First-principles data

When Ir2RhCo4Ni [P4/mmm] is calculated with DFT (LDA), the N(E) within ~0.4 eV of E_F is 1.697 states/eV per atom, the spin polarization around the Fermi energy is -9.48 % and the highest spin moment of any atom is 1.148 μ_B.
We ran DFT-PBEsol on Nb4CoIr3 [Pm] and found that its N(E) within ~0.4 eV of E_F is 0.757 states/eV per atom.
We ran WC on the Lu_Cd defect in rocksalt CdO (1 in 16) and found that its N(E) within ~0.4 eV of E_F is 0.040 states/eV per atom.
When Al2B5N5As2 [R3m] is calculated with DFT (LDA), the N(E) within ~0.4 eV of E_F is 0.104 states/eV per atom.
We ran DFT-r2SCAN on the Se_V defect in inverse trirutile WV2O6 (1 in 8) and found that its N(E) within ~0.4 eV of E_F is 0.262 states/eV per atom, its spin polarization around the Fermi energy is 94.42 %, its total magnetic moment per cell is 15 μ_B and its highest spin moment of any atom is 1.685 μ_B.
When MgScS2 [R-3m] is calculated with r²SCAN+rVV10, the N(E) within ~0.4 eV of E_F is 0.424 states/eV per atom.
We ran r²SCAN+D3(BJ)+SOC on a neutral Sn vacancy (next to 4 Au and 2 Cu) in Au2Cu3InSn6 [Cm] (36-atom cell) and found that its N(E) within ~0.4 eV of E_F is 0.349 states/eV per atom.
We ran DFT-HSE06 on C substituting for B in Pd7B3 [P63mc] (1 in 12) and found that its N(E) within ~0.4 eV of E_F is 0.264 states/eV per atom.
When the S_N defect (site 3 of 3) in Nb2Mo3N5 [P-6m2] (1 in 20) is calculated with OFR2, the N(E) within ~0.4 eV of E_F is 0.423 states/eV per atom.
When Ta2Ru3Co3 [P4mm] is calculated with HSE12, the N(E) within ~0.4 eV of E_F is 0.528 states/eV per atom.
We ran DFT (LDA) on the neutral v_Nb defect in Ta2NbRu [Fm-3m] (32-atom cell) and found that its N(E) within ~0.4 eV of E_F is 0.672 states/eV per atom.
When Li substituting for Mg (site 2 of 4) in Mg6CuGa [Amm2] (1 in 24) is calculated with DFT-r2SCAN, the N(E) within ~0.4 eV of E_F is 0.306 states/eV per atom.
We ran LAK on the neutral Sn_Ir defect in Sc3Ir2NiSn3 [P31m] (27-atom cell) and found that its N(E) within ~0.4 eV of E_F is 0.321 states/eV per atom.
We ran optB88-vdW on Cu6BiSbSe8 [Amm2] and found that its N(E) within ~0.4 eV of E_F is 0.568 states/eV per atom.
When Ni6Co4CuAl [Imm2] is calculated with DFT-PBEsol, the N(E) within ~0.4 eV of E_F is 1.123 states/eV per atom, the spin polarization around the Fermi energy is -58.51 %, the highest spin moment of any atom is 1.654 μ_B and the mixing energy relative to Ni6Cu5Al and Ni6Co5Al in the Immm structure is 21.38 meV/atom.
When the Hg_In defect in Zr5InPb3 [P6_3/mcm] (1 in 4) is calculated with DFT-r2SCAN, the N(E) within ~0.4 eV of E_F is 0.655 states/eV per atom.
We ran DFT-r2SCAN on NbFeNiGa [F-43m] and found that its N(E) within ~0.4 eV of E_F is 0.383 states/eV per atom, its spin polarization around the Fermi energy is 17.97 % and its highest spin moment of any atom is 1.518 μ_B.
We ran r²SCAN+D3(BJ) on the Cl_S defect (site 1 of 7) in Nb2Mo2S7Se [P3m1] (1 in 21) and found that its N(E) within ~0.4 eV of E_F is 0.332 states/eV per atom.
When inverse Heusler Fe2CoAl is calculated with DFT-PBEsol, the N(E) within ~0.4 eV of E_F is 0.838 states/eV per atom and the highest spin moment of any atom is 2.515 μ_B.
We ran DFT (LDA) on a neutral As interstitial in FeZrAs2 [P4/nmm] (32-atom cell) and found that its N(E) within ~0.4 eV of E_F is 0.607 states/eV per atom.
We ran DFT-HSE06 on Ru substituting for Fe in Y2NbFeSi2 [P-4m2] (1 in 4) and found that its N(E) within ~0.4 eV of E_F is 0.501 states/eV per atom, its spin polarization around the Fermi energy is -5.19 %, its total magnetic moment per cell is 8.369 μ_B and its highest spin moment of any atom is 3.255 μ_B.
We ran DFT-PBEsol on AuCu5Sn6 [P-31m] and found that its N(E) within ~0.4 eV of E_F is 0.335 states/eV per atom.
When a neutral Sn-on-Ti antisite in ScTiSnN [P-3m1] (32-atom cell) is calculated with DFT-PBEsol, the N(E) within ~0.4 eV of E_F is 0.463 states/eV per atom.
We ran DFT-HSE06 on a neutral Ga-on-Ru antisite in Ru2PtGa3 [P4/mmm] (24-atom cell) and found that its N(E) within ~0.4 eV of E_F is 0.207 states/eV per atom.